Computed values

[Ru(H2O)6]³⁺(aq) + C2H2N3⁻(aq) ⇌ [Ru(C2H3N3)(OH)(H2O)4]²⁺(aq) + H2O, ligand, in any protonation state: 1,2,4-triazole
functional: PBE0-D3(BJ)/SMD//B3LYP-D4 with 12 explicit outer waters
remark: the same calculation in ωB97M-V/SMD missed its lab check; the method's mean absolute error on like measurements is 2.2 log units
log K for binding at 25 °C: 18.4

Mo(110) with one threefold-site O atom per two top-layer Mo atoms (2×1 periodicity), C atom (in CH3O; bonded to 3 H and O) of the adsorbed product of the step MeOH → OMe* + H* (MeOH dissociates at a bond to H), surface coverage 0.89 nm⁻²
functional: RPBE ΔSCF on r2SCAN+rVV10 geometries
remark: not checked against measurements; the product may have lower forms
core-level C 1s binding-energy shift (relative to C bonded to 3 H and O in gaseous MeOH, after adding the adsorbate-free surface's work function): -1.58 eV

Zr(NEtMe)4 adsorbed on amorphous Al2O3 with 7.2 OH per nm², coverage 0.45 per nm², reacted: ZrC12H33N4 (with H from the surface, on O)
functional: ωB97M-V//r2SCAN+rVV10
remark: not checked against measurements; one small patch, and a learned potential made the glass; the surface is metastable, as it has a lower form; other products may be lower
adsorption energy of the reacted state relative to the gas-phase molecule (negative if exothermic): -2.71 eV

acetone adsorbed on Si0.5Ge0.5(100)-(2×1), with one H on each dimer atom, coverage 0.82 × 10¹⁴ cm⁻², molecular state
functional: RPBE-D3//r2SCAN+rVV10
remark: not checked against measurements; one random arrangement of the alloy; at best metastable, as a reacted form is lower in r2SCAN+rVV10
adsorbate binding energy Eb (more negative = stronger binding): -0.30 eV

Ru(Me-amd)2(CO)2 adsorbed on Ru(10-15) precovered with 5.9 CO per nm², 1.69 nm² cell, Me-amd: N,N'-dimethylacetamidinate
functional: r2SCAN+rVV10//rev-vdW-DF2
remark: the same calculation in rev-vdW-DF2 missed its lab check on clean surfaces; an adsorbed state may be short-lived
ΔΔE_ads vs. clean surface (positive = weaker binding): 0.25 eV

amorphous InGaZnO_x (In/Ga/Zn molar ratio 3/1/2), Ga atom (neighbours O at 1.83, 1.84, 1.88 and 1.96 Å; nearest metal Zn at 2.91 Å; 2.88 Å from the defect) at interstitial H (charge +1; as a hydroxyl; nearest metals In at 2.6 Å, In at 2.7 Å, Ga at 2.9 Å, In at 3.0 Å and Ga at 3.1 Å)
functional: HSE06 ΔSCF on r2SCAN geometries
remark: not checked against measurements; a learned potential made the glass; without the cell's charged background, about 0.2 eV higher per unit of positive charge
Ga 2p core-level binding energy shift relative to the Ga average in the defect-free film: 0.12 eV

gas-phase dissociative electron attachment e⁻ + SnMe3(CF3) → SnMe3 + CF3⁻
functional: PBE0-D3(BJ)//ωB97X-D3(BJ)
remark: not checked against measurements
thermodynamic threshold energy at 0 K: 1.39 eV

gaseous GaMe2(dmp), name: (3-dimethylaminopropyl)dimethylgallium
functional: ωB97X-D3(BJ)
distance from the Ga centre to the nearest ligand C atom: 1.992 Å
largest Ga–C separation between centre and ligand: 2.009 Å
Ga-N internuclear distance: 2.175 Å
smallest C–Ga–C bond angle: 117 deg
θ_max(C–Ga–C): 121 deg
smallest C–Ga–N bond angle: 88 deg

amorphous InGaZnO4, In atom (with a share of the trapped electrons; neighbours O at 2.20, 2.20, 2.21 and 2.29 Å; nearest metal Zn at 2.64 Å; 1.67 Å from the defect) at an O vacancy (charge 0; the missing O was bonded to 1 In, 1 Ga and 2 Zn; nearest metals In at 1.7 Å, Zn at 1.9 Å, Zn at 2.1 Å, Ga at 2.6 Å and In at 3.3 Å)
functional: r²SCAN
remark: a learned potential made the glass
s-electron gain inside the atomic sphere vs. the same atom with no defect: 0.14

Si(111), with one H on each top Si atom, etch step (*Si)GeH3 + HF(g) → *SiH + GeH3F(g) (HF breaking the last Ge-Si back bond), 1.15 nm² cell
functional: transition-state theory on ωB97M-V//r2SCAN+rVV10
remark: r2SCAN+rVV10 missed its lab check on barriers
log10 of the rate per empty site in s⁻¹ for gas-phase reactant at 1 Torr crossing the barrier at 25 °C: -28.5
log10 of the rate per empty site in s⁻¹ for gas-phase reactant at 1 Torr crossing the barrier at 250 °C: -15.0
log10 of the rate per empty site in s⁻¹ for gas-phase reactant at 1 Torr crossing the barrier at 600 °C: -7.7
log10 of the rate coefficient in s⁻¹ for crossing the activation barrier from the adsorbed state, 25 °C: -21.4

vacuum-separated HfO2 (011) slab containing 8 cation planes and constructed from the non-centrosymmetric orthorhombic structure (space group Pca2_1), polar c axis, coverage of 3 HCl per 37 Å² on each face
functional: r2SCAN+rVV10
remark: not checked against measurements; it may have no barrier to the lower form; only metastable
effective coordination number CN_eff for cation plane 7, starting from the surface with positive polarization charge: 6.7
effective coordination number CN_eff for cation plane 8, starting from the surface with positive polarization charge: 6.3

GaN, point defect Ni_{i}, charge +2, spin 1, about C3v symmetry, nucleus: Ga with 4 N at 1.93 to 2.01 Å, 4.07 Å from the atom with the most spin, mean of 3 alike
functional: HSE06
remark: the isotropic part lacks core polarization
smallest-magnitude principal value of the ⁶⁹Ga hyperfine tensor: 26.4 MHz
intermediate-magnitude principal value of the ⁶⁹Ga hyperfine tensor: 26.4 MHz
gallium-69 hyperfine parameter along the principal axis of strongest coupling: 38.4 MHz